Calculated properties

According to DFT (r2SCAN), the (110) Cs2NaTiBr6 surface (Fm-3m) (15.4-Å-thick slab) (remark: doubtful: the reference from which the result counts may be unsound) has an E_surf of 0.11 J/m2.
According to HSE12s, the (010) surface of In2Al2AsSb3 (P1) (8.8 Å film) (remark: doubtful: it includes the strain energy of another functional's geometry) has an E_surf of 0.51 J/m2.
According to MACE-MPA-0 (machine-learned potential), the (110) surface of PtCu2Al (F-43m) (8.4 Å film) has an E_surf of 1.27 J/m2.
At the DFT (r2SCAN) level, the (110) surface of NiCuAl2 (Fm-3m) (4.1 Å film) shows an E_surf of 1.46 J/m2.
According to DFT (r2SCAN), the (110) Nb3W4Mo surface (P4mm) (11.2-Å-thick slab) has an E_surf of 2.96 J/m2.
According to r²SCAN+SOC, the (0001) Rh surface (R-3m) (19.6-Å-thick slab) has an E_surf of 2.14 J/m2.
At the DFT (PBEsol) level, the (110) Ti5Fe4Rh surface (P4/mmm) (4.2-Å-thick slab) shows an E_surf of 2.47 J/m2.
According to hybrid DFT (HSE06), the (010) TiAg2Cu3Al4 surface (Cm) (8.3-Å-thick slab) (remark: doubtful: it includes the strain energy of another functional's geometry) has an E_surf of 1.07 J/m2.
According to vdW-DF2, the (10-10) Y3ZnGa3Ge2 surface (P-62m) (18.3-Å-thick slab) (remark: doubtful: it includes the strain energy of another functional's geometry) has an E_surf of 0.68 J/m2.
According to DFT (PBEsol), the (11-20) Ba2Rh2Zn surface (R-3m) (4.4-Å-thick slab) has an E_surf of 0.68 J/m2.
At the DFT (LDA) level, the (010) TiIrO4 surface (Pmn21) (9.1-Å-thick slab) (remark: doubtful: it includes the strain energy of another functional's geometry) shows an E_surf of 1.34 J/m2.
At the hybrid DFT (HSE06) level, the (10-10) CaCu2Ge surface (P63/mmc) (10.7-Å-thick slab) (remark: doubtful: it includes the strain energy of another functional's geometry) shows an E_surf of 1.20 J/m2.
At the PET-OMat-S (machine-learned potential) level, the (010) surface of double perovskite Ca2FeOsO6 (P21/c) (8.3 Å film) shows an E_surf of 1.18 J/m2.
At the hybrid DFT (HSE06) level, the (100) surface of RuN2 (Pnnm) (8.1 Å film) (remark: doubtful: it includes the strain energy of another functional's geometry) shows an E_surf of 2.63 J/m2.
According to r²SCAN+D3(BJ), the (001) Hf2O surface (Pnnm) (7.9-Å-thick slab) has an E_surf of 2.33 J/m2.
According to optPBE-vdW, the (10-10) CoPtCu4 surface (P-3m1) (4.5-Å-thick slab) (remark: doubtful: it includes the strain energy of another functional's geometry) has an E_surf of 1.70 J/m2.
At the DFT (r2SCAN) level, the (010) ordered Mg0.5Cd0.25Zn0.25S surface (Cm) (4.0-Å-thick slab) shows an E_surf of 0.47 J/m2.
At the MACE-MPA-0+D3(BJ) (machine-learned potential) level, the (11-20) ordered Mg0.4Zn0.6S0.8Te0.2 surface (R3m) (5.9-Å-thick slab) shows an E_surf of 0.55 J/m2.
At the MS-PBEl level, the (101) Ti3Sb surface (I4/mcm) (7.0-Å-thick slab) (remark: doubtful: it includes the strain energy of another functional's geometry) shows an E_surf of 1.60 J/m2.
At the hybrid DFT (HSE06) level, the (11-20) surface of SrMg2As2 (P-3m1) (13.2 Å film) shows an E_surf of 0.83 J/m2.
According to optB88-vdW, the (11-20) surface of YHfN2 (R-3m) (6.5 Å film) (remark: doubtful: it includes the strain energy of another functional's geometry) has an E_surf of 2.67 J/m2.
According to DFT (r2SCAN), the (11-20) Na4AgI5 surface (R-3m) (4.5-Å-thick slab) has an E_surf of 0.19 J/m2.
According to MS-B86bl, the (10-10) surface of C14 Mg2Lu (P63/mmc) (15.4 Å film) (remark: doubtful: it includes the strain energy of another functional's geometry) has an E_surf of 0.92 J/m2.
According to MACE-MPA-0 (machine-learned potential), the (100) ScAlTa2O8 surface (Cmmm) (9.7-Å-thick slab) has an E_surf of 1.74 J/m2.
According to LDA+SOC, the (010) Ti5Ge surface (Cmmm) (6.4-Å-thick slab) has an E_surf of 2.17 J/m2.
At the SevenNet-l3i5 (machine-learned potential) level, the (10-10) surface of TiTaC2 (P-3m1) (3.6 Å film) shows an E_surf of 2.56 J/m2.
At the vdW-DF-C09 level, the (110) WCr4 surface (I4/m) (9.2-Å-thick slab) (remark: doubtful: it includes the strain energy of another functional's geometry) shows an E_surf of 4.09 J/m2.
According to TM, the (110) AgTeI surface (C2/m) (11.7-Å-thick slab) (remark: doubtful: it includes the strain energy of another functional's geometry) has an E_surf of 0.36 J/m2.
At the r²SCAN+rVV10 level, the (11-20) YTlSeTe surface (P-6m2) (10.5-Å-thick slab) shows an E_surf of 0.66 J/m2.
According to hybrid DFT (HSE06), the (11-20) Li2Ba2SbBi surface (P-6m2) (4.9-Å-thick slab) has an E_surf of 0.53 J/m2.
At the DFT (PBEsol) level, the (11-20) ordered Sc2CS0.5Se0.5 surface (P-6m2) (5.2-Å-thick slab) shows an E_surf of 1.84 J/m2.
According to hybrid DFT (HSE06), the (010) Ba3CaMg surface (Cmcm) (12.1-Å-thick slab) (remark: doubtful: it includes the strain energy of another functional's geometry) has an E_surf of 0.27 J/m2.